## Rb2K2SeS in Pmn21
r²SCAN+D3(BJ)-ATM results
electron effective mass: 0.30 m_e

## Sc4Zr in I4/m
rev-vdW-DF2 results
formation energy: 0.0 eV/atom

## SnSi5C6 in P3m1, -2.4% biaxial strain in the (0001) plane
DFT-r2SCAN results
lowest optical phonon at the zone centre (negative if imaginary): 96.03 cm⁻¹
mean lattice thermal conductivity at 300 K: 194.2 W/(m K)
lattice thermal conductivity across the c axis at 300 K: 252.5 W/(m K)
mean lattice thermal conductivity at 300 K with a single isotope of each element: 245.3 W/(m K)

## Ti5MoCo4 in P4/mmm, -1.5% biaxial strain in the (110) plane
DFT-PBEsol results
density of states within about 0.2 eV of the Fermi level: 0.962 states/eV per atom
energy relative to the unstrained cell: 4.838 meV/atom
mean in-plane stress, positive in tension: -4.350 GPa

## FeGeN2 in P6_3/mmc
OFR2 results
volume: 10 Å³/atom

## Cs2HgGeSe4 in I-42m, -1.2% uniaxial strain along [110]
DFT-r2SCAN results
volume: 33 Å³/atom

## L12 Ni3Ge, +1.6% uniaxial strain along [111]
r²SCAN+rVV10 results
volume: 11 Å³/atom

## L10 VPt, +2% biaxial strain in the (001) plane
DFT (LDA) results
density of states within about 0.2 eV of the Fermi level: 0.838 states/eV per atom
mean Fermi velocity: 3.862 10⁵ m/s

## ordered In0.75Ga0.25Sb in I-42m
DFT-PBEsol results
formation energy: -0.1 eV/atom

## CsKScBiTe4 in P2/m
DFT-PBEsol results
bulk modulus: 30 GPa

## Zn3WN4 in I-42m
HISS results
electron effective mass: 0.64 m_e

## Ti3Mo2Si3C8 in P3m1
DFT-r2SCAN results
volume: 12 Å³/atom

## TlMgRhI6 in P312
DFT-r2SCAN results
lowest optical phonon at the zone centre (negative if imaginary): 23.39 cm⁻¹

## InSiTe3 in P-31m
HSE06+D3 results
computed band gap: 1.0 eV

## Ti8FeRuPd2 in I4/mmm
BEEF-vdW results
formation energy: -0.4 eV/atom

## Ba3Ca2SnS6 in C2
DD-r²SCANH results
computed smallest direct gap: 3.361 eV

## SrPdO3 in C2/m
MACE-MPA-0 (machine-learned potential) results
volume: 14 Å³/atom

## TiMoGe in Pmm2
TASK results
density of states within about 0.2 eV of the Fermi level: 0.409 states/eV per atom

## BeSe in P4_2/mnm, +1% uniaxial strain along [001]
DFT-HSE06 results
volume: 18 Å³/atom

## ordered MgSe0.125S0.125Te0.75 in Pm, +2% uniaxial strain along [010]
DFT-HSE06 results
lowest optical phonon at the zone centre (negative if imaginary): 44.97 cm⁻¹

## ZrSnPt3Se10 in P3m1
GFN1-xTB (tight binding) results
remark: doubtful: it relaxed to a cell whose proportions differ from the given one's by over 8%
volume: 20 Å³/atom

## LaNiCuSi in P-6m2
DFT-PBEsol results
remark: without LO-TO splitting
highest zone-center phonon: 354 cm-1

## ordered La3Zn2Al0.5Ga0.5 in I4/mmm
DFT-r2SCAN results
density of states within about 0.4 eV of the Fermi level: 0.870 states/eV per atom
highest zone-centre vibration of the computed cell: 210.7 cm⁻¹
energy of mixing from La3Zn2Ga and La3Zn2Al in the P4/mmm structure: 2.363 meV/atom

## MgBi2F8 in C2/m
HSE06+D3(BJ) results
hole mass (harmonic mean over directions): 1.719 m_e
shear modulus (Hill average): 26.75 GPa
Young's modulus (Hill average): 71.29 GPa
highest zone-centre vibration of the computed cell: 541.4 cm⁻¹
Poisson's ratio (Hill average): 0.333

## PtPdSe4 in P2_1/c
M06-2X results
computed smallest direct gap: 3.918 eV

## LiLuS2 in I4_1/amd
PET-OMat-S (machine-learned potential) results
shear modulus (Hill average): 39.20 GPa
Young's modulus (Hill average): 94.15 GPa
elastic constant C11: 155.6 GPa
elastic constant C12: 32.17 GPa
elastic constant C13: 22.78 GPa
elastic constant C33: 58.66 GPa

## ordered Ba0.5Ca0.5ZnSi in P-3m1
DFT-HSE06 results
elastic constant C33: 64.61 GPa
elastic constant C44: 38.75 GPa
Poisson's ratio (Hill average): 0.180
longitudinal speed of sound in a polycrystal: 5.035 km/s
transverse speed of sound in a polycrystal: 3.144 km/s
elastic Debye temperature: 357.4 K

## 15R-ZnS
HISS+SOC results
computed smallest direct gap: 3.954 eV
measured: ZnS (β, F-43m): band gap = 3.6 eV (0 K)

## ordered BaZnSi0.5Ge0.5 in P-6m2
DFT-r2SCAN results
formation energy: -0.5 eV/atom

## B2Al2NAsP2 in C2
MS1 results
electron effective mass: 0.29 m_e

## CdAlBiS in R3m
DFT-PBEsol results
volume: 28 Å³/atom

## PdAuPtSn2 in P3m1, on the lattice of PdAuNiSn2
DFT-r2SCAN results
lowest optical phonon at the zone centre (negative if imaginary): 54.55 cm⁻¹